First-principles data

Task: estimate the RPBE result for the (100) face of CsHg in P-1 (remark: relaxed again to an a axis 12% longer than its try's).
Answer: adsorption energy of H by RPBE 0.41 eV, adsorption energy of OH by RPBE -0.78 eV and adsorption energy of H less that of OH by RPBE 1.19 eV

Task: estimate the RPBE result for the (0001) face of Zr3PS4 in R-3m.
Answer: adsorption energy of H by RPBE 0.67 eV, adsorption energy of O by RPBE 1.27 eV and adsorption energy of H less that of O by RPBE -0.61 eV